Computed values

According to HSE06+D3(BJ), I<sub>2</sub>BrF [C2/m, no. 12] has a computed band-gap energy of 1.89 eV.